Nb1 S2 (R-3m), biaxially strained by -0.5% in the (0001) plane
functional: r2SCAN
computed band gap: 0.00 eV
experiment: unstrained Nb1 S2 (2H, P63/mmc): band gap = 0 eV (a metal, no gap)

S1 Se1 Si1 (Ima2), external pressure of 4 GPa
functional: HSE06+D3
computed band gap: 2.78 eV

Al1 As1 Ga1 In1 P2 (Cm)
functional: sX-LDA
computed band gap: 1.35 eV

In4 Pt1 (Pm-3m), constrained to the CoIn4 lattice
functional: HISS+SOC
computed band gap: 0.00 eV

As2 Ge2 Sc1 Zr1 (P4mm)
functional: HSE12s
computed band gap: 0.00 eV

H1 I2 Rb1 (I4/mcm), constrained to the CsHI2 lattice
functional: HSE06
computed band gap: 4.49 eV

YCuSnSe2S (Cc), +1.2% biaxial strain in the (100) plane
functional: GW (G0W0@r2SCAN)
computed band gap: 1.76 eV

As1 Ba1 I1 Sr1 (R3m)
functional: HSE06
computed band gap: 2.08 eV

rhombohedral LaCuO3, uniaxially strained by +2.4% along [0001]
functional: PBEsol+DMFT
computed band gap: 0.00 eV

Mo2 Nb1 Ti1 (F-43m)
functional: PBEsol
computed band gap: 0.00 eV

La2 N2 Zn1 (I4/mmm)
functional: HSE06
computed band gap: 0.00 eV

Al1 As1 H1 Na1 (P63mc), uniaxially strained by +2% along [11-20]
functional: DD-PBE0
computed band gap: 2.79 eV

Ca6 S8 Sn1 (Fm-3m)
functional: RS-DDH
computed band gap: 2.63 eV

cubic perovskite BaMoO3 (Pm-3m)
functional: HSE06
computed band gap: 0.00 eV

SrCd3In6O12Te (R3m)
functional: DSH
computed band gap: 2.79 eV

Pt2 Se6 Sn1 (P-3m1), biaxially strained by +0.5% in the (0001) plane
functional: HSE06+D3(BJ)
computed band gap: 0.00 eV

Br3 H2 I1 Tl2 (Fmm2)
functional: rVV10
computed band gap: 1.80 eV

Ge6 S1 Se3 Te2 (Pmm2)
functional: SOGGA
computed band gap: 0.00 eV

Br3 Cl1 F4 Rb2 Sc2 (I4mm), biaxially strained by -3% in the (001) plane
functional: PBEsol
computed band gap: 3.53 eV

C3 Ge2 (C2/m)
functional: LC-ωPBE
computed band gap: 6.65 eV

CsScCdBr6 (P312), on the lattice of CsScCdCl6
functional: DD-r2SCANH
computed band gap: 5.90 eV

Br3 Cd1 (C2)
functional: DD-PBE0
computed band gap: 4.39 eV

Al3 As8 Ga1 In4 (P-4m2)
functional: M08-HX
computed band gap: 3.70 eV

Al2 As1 Ga1 P2 (P3m1), external pressure of 0.5 GPa
functional: evGW@r2SCAN
computed band gap: 2.26 eV